Calculated properties

## Li2CuF4 [P21/c, No. 14]
r2SCAN results
Li-site bond length averaged over the 7 nearest neighbours: 2.163 Å